| formula | symmetry | theory | branch-point energy EBP above the valence-band edge [eV] |
|---|---|---|---|
| CaIn2P2 (calcium indium phosphide) | P63/mmc | an estimate of the branch point (r2SCAN+rVV10) | -0.34 |
| Tl3In5Se8 (thallium indium selenide) | P422 | an estimate of the branch point (r2SCAN) | 0.37 |
| Pb2TeSe | R-3m | an estimate of the branch point (r2SCAN+rVV10) | 0.21 |
| Ba2CaP2 (barium calcium phosphide) | Cmcm | an estimate of the branch point (r2SCAN+rVV10) | 0.59 |
| Mg3Sn2O7 (magnesium tin oxide) | Cmc21 | an estimate of the branch point (r2SCAN) | 3.63 |
| calcium-ferrite-type Ga2CaO4 | Pnma | an estimate of the branch point (r2SCAN) | 3.10 |
| Zn4Se3S | R3m | an estimate of the branch point (r2SCAN) | 1.22 |
| anti-Ruddlesden–Popper Ca4As2O | I4/mmm | an estimate of the branch point (r2SCAN) | 0.79 |